Simulation summary

When NaAgH2O2 (space group Pm, no. 6) is calculated with r²SCAN+D4 (remark: doubtful: it includes the strain energy of another functional's geometry), the ΔHf is -1.0 eV per atom.
When forsterite (dimagnesium silicate) ([100] axis strained uniaxially by -4.5%) is calculated with DFT-PBEsol, the harmonic mean of the directional hole effective masses is 1.944 mₑ, the strain energy Es is 11.95 meV/atom and the applied uniaxial stress (σ > 0 for tension) is -7.960 GPa.